crystal  space group  functional  remark  energy of formation [eV/atom]
orthorhombic MoPd₃  Pmmn  DFT-PBEsol  -  -0.10
Be5Hf  P6/mmm  PET-OMAD-S (machine-learned potential)  -  -0.23
monoclinic ordered Sr₀.₅Ca₀.₅N₂  C2  MACE-MPA-0 (machine-learned potential)  -  -0.57
rhombohedral ordered GeTe₀.₇₅Se₀.₂₅  R3m  DFT (r2SCAN)  doubtful: it includes the strain energy of another functional's geometry  -0.05